First-principles data

Within r2SCAN+rVV10, amorphous Ge0.16Sb0.16Se0.68 (remark: a learned potential made the glass) is found to have a harmonic heat capacity (500 K) of 0.289 J/(g K) and a harmonic heat capacity (600 K) of 0.290 J/(g K).
Within HSE, Tl on Si's site in amorphous SiO2 (mean over sites) (remark: this method missed its lab check; a learned potential made the glass; HSE06 spreads holes too much in silica) is found to have a vertical level above valence band (charge 0 to -1) of 4.08 eV, a vertical level below conduction band (charge 0 to -1) of 3.41 eV, a vertical level above valence band (charge -1 to 0) of 0.85 eV, a vertical level below conduction band (charge -1 to 0) of 6.65 eV, a vertical level above valence band (charge -2 to -1) of 4.81 eV and a vertical level below conduction band (charge -2 to -1) of 2.68 eV.